Computed values

- CuReO4 (space group Pbcn), (010) surface: r2SCAN+U+rVV10 IP 5.81 eV
- α-sodium aluminate, (10-14) facet: r²SCAN IP 5.40 eV
- MgAl2Si2O8 (space group Cmce), (120) surface: r²SCAN IP 6.69 eV
- monoclinic GaAl2Sb3 (space group Cc, No. 9), (010) facet: r2SCAN+rVV10 IP 4.98 eV
- lithiotantite (LiTa3O8), (001) facet: r²SCAN IP 8.93 eV
- rhombohedral KNbTe2 (space group R3m, No. 160), (11-20) facet: r2SCAN+rVV10 IP 3.35 eV
- tetragonal MgCd4Se5 (space group I-4, No. 82), (210) facet: r2SCAN+rVV10 IP 6.08 eV
- cubic cobalt sulfarsenide (space group P213, No. 198), (100) facet, ISPIN = 1: r2SCAN+rVV10 IP 5.30 eV
- CdZnTe2 (space group P-4m2), (112) surface: r2SCAN+rVV10 IP 5.46 eV
- orthorhombic ScCrTa2O8 (space group Imm2, No. 44), (010) facet: r²SCAN IP 6.49 eV
- Ca2SeS (space group R-3m), (10-14) surface: r2SCAN+rVV10 IP 4.96 eV
- trigonal Tl2TiF6 (space group P-3m1, No. 164), (0001) facet: PBEsol IP 7.39 eV
- orthorhombic cadmium metaborate (space group Pccn, No. 56), (010) facet: r²SCAN IP 7.11 eV
- cubic Y3BiO6 (space group Ia-3, No. 206), (111) facet: r²SCAN IP 4.76 eV
- monoclinic Ti4F15 (space group P21, No. 4), (10-1) facet: r2SCAN+U+rVV10 IP 7.20 eV
- orthorhombic CaLuCuS3 (space group Pnma, No. 62), (101) facet: r²SCAN IP 4.83 eV